Calculated properties

According to r2SCAN+rVV10, aniline adsorbed on fluorinated bixbyite Y2O3(111), with 9.3 F per nm² (coverage 0.52 per nm², intact) (remark: not checked against measurements; one of several forms of this termination) has an adsorbate binding energy Eb (more negative = stronger binding) of -1.13 eV.

At the r2SCAN on HSE06 geometries level, Ir_Ti in antiferrodistortive SrTiO3 (charge +1, spin 1, about C1 symmetry, nucleus: O with 1 Ir at 1.96 Å, 1 Ti at 2.00 Å and 2 Sr at 2.65 to 2.75 Å, 1.96 Å from the atom with the most spin, mean of 2 alike) (remark: some of the distortion may be the host's own) shows an eQV_zz/h at the ¹⁷O nucleus of -5.87 MHz and a Voronoi atomic spin population ρ of 0.070 electrons.

At the LAK on r2SCAN geometries level, a Ga atom (bonded to 4 O at 1.81 to 1.87 Å) (the highest in coupling of 3 such) in amorphous Ga-Zn mixed oxide with a molar Ga-to-Zn ratio of 1:1 (quenched sample no. 8, free of defects) (remark: such values missed their lab check; a learned potential made the glass) shows a ⁷¹Ga quadrupole coupling constant (C_Q) of 14.7 MHz.

According to r²SCAN, an O atom (bonded to 2 In and 1 Ga; 3.02 Å from the defect) at interstitial H (charge -1; as a hydroxyl; nearest metals Zn at 2.4 Å, Zn at 2.4 Å, Ga at 2.8 Å, In at 2.9 Å and Ga at 3.0 Å) in amorphous InGaZnO_x (In/Ga/Zn molar ratio 2/1/1) (remark: not checked against measurements; a learned potential made the glass; it may ionize in a larger cell; metals trap two of the electrons, and in HSE06 such forms are almost never as stable as charge +1; without the cell's charged background, about 0.2 eV higher per unit of positive charge; with the core hole its sign may differ) has an initial-state O 1s core-level shift (CLS) from the mean O binding energy in the defect-free film of 0.13 eV and an initial-state O 1s core-level binding energy shift relative to the same atom in the defect-free structure of 0.05 eV.

According to r2SCAN+rVV10, a VN(001)/P4mm-BaTiO3(001)/VN(001) capacitor under short-circuit boundary conditions (16 cation planes thick, ending in TiO2 below and BaO above, rock-salt VN strained to fit the film, abrupt single-domain model, polarized toward the top interface, planes counted from the interface that the polarization points away from) (remark: not checked against measurements) has an out-of-plane polar cation–anion displacement in cation layer 7 of 0.15 Å, an out-of-plane polar cation–anion displacement in cation layer 8 of 0.13 Å, an out-of-plane polar cation–anion displacement in cation layer 9 of 0.14 Å, an out-of-plane polar cation–anion displacement in cation layer 10 of 0.13 Å, an out-of-plane polar cation–anion displacement in cation layer 11 of 0.14 Å and an out-of-plane polar cation–anion displacement in cation layer 12 of 0.12 Å.

According to r2SCAN+rVV10, polar Pca2₁ HfO2 with cation-site fractions of 12.5% Al and 6.25% Mo (at zero stress, single quasirandom Hf26Al4Mo2O64 supercell without domain walls, tensor axes: 1 long axis, 3 along P (P = 0 in fluorite)) (remark: not checked against measurements) has a d33,f with in-plane substrate clamping, along c of -5.36 pm/V.

At the r²SCAN level, an O atom (bonded to 1 Ga and 3 Zn; 3.90 Å from the defect) at an O vacancy (charge 0; the missing O was bonded to 2 In, 1 Ga and 1 Zn; nearest metals In at 1.7 Å, In at 1.9 Å, Zn at 2.6 Å, Ga at 3.2 Å and Ga at 3.3 Å) in amorphous InGaZnO_x (In/Ga/Zn molar ratio 5/1/3) (remark: not checked against measurements; a learned potential made the glass; with the core hole its sign may differ) shows an initial-state O 1s core-level shift (CLS) from the mean O binding energy in the defect-free film of 0.36 eV and an initial-state O 1s core-level binding energy shift relative to the same atom in the defect-free structure of 0.02 eV.

At the ωB97X-D3(BJ) level, the product-side complex on the gas-phase ligand-exchange pathway from WBr5 + AlCl3 to WBr4Cl + AlBrCl2 (doublet spin state) shows a S − ΣS(free reactants) at 298 K, 1 bar of -175.8 J/(mol K), a Br···Al separation in the additional bonding contact between the reactants of 2.38 Å, a MBO of the extra Br–Al bond between the two reactants of 0.75, a Hirshfeld charge of the first reactant fragment of 0.16 e and an excess of spin-up over spin-down electrons on the first reactant's atoms of 1.00.

According to r2SCAN on HSE06 geometries, Mn_Ge in rutile GeO2 (charge -1, spin 2, about D2h symmetry, nucleus: O with 2 Ge at 1.85 to 1.87 Å and 1 Mn at 1.92 Å, 1.92 Å from the atom with the most spin, mean of 4 alike) has an eQV_zz/h at the ¹⁷O nucleus of 7.04 MHz and a Voronoi atomic spin population ρ of 0.023 electrons.

According to optB88-vdW//rev-vdW-DF2, the reaction MoOCl4(g) + 3 SiH3CH3(g) → MoSi2(s) + SiCl4(g) + CO(g) + 6 H2(g) + 2 CH3(g) (remark: this method missed its lab check, putting depositions too far uphill) has an electronic energy change of the reaction, ΔE of 3.25 eV, a reaction free energy ΔG(T = 200 °C, pi = 1 bar for each gas) of -0.71 eV, a reaction free energy ΔG(T = 300 °C, pi = 1 bar for each gas) of -1.39 eV and a reaction free energy ΔG(T = 400 °C, pi = 1 bar for each gas) of -2.08 eV.

At the RPBE//rev-vdW-DF2 level, the reaction Ru(acac)2(CO)2(g) + 2 Al(CH3)3(g) → Ru(s) + 2 Al(acac)(CH3)2(g) + CH3CCH(g) + HCHO(g) + 1/2 O2(g) (acac: acetylacetonate) (remark: this method missed its lab check, putting depositions too far uphill) shows an electronic energy change of the reaction, ΔE of 0.61 eV, a reaction free energy ΔG(T = 200 °C, pi = 1 bar for each gas) of -0.32 eV, a reaction free energy ΔG(T = 300 °C, pi = 1 bar for each gas) of -0.50 eV and a reaction free energy ΔG(T = 400 °C, pi = 1 bar for each gas) of -0.68 eV.

According to r2SCAN+rVV10, a surface Ta atom (bonded to 10 Ta, and to 2 Cl of the adsorbate; 0.1 Å above the adsorbate-free surface's top heavy atom) beside the adsorbed product of the step WCl5 → WCl4* + Cl* on bare Ta(110) slab (surface coverage 0.81 nm⁻²) (remark: the product may have lower forms) has a minimum bond distance r_min(Ta–Ta) of 2.79 Å, an upper end of the Ta–Ta bond-length range of 3.41 Å, a minimum Ta–Cl bond distance to the adsorbed species of 2.57 Å and a longest Ta–Cl bond length to the adsorbate of 2.71 Å.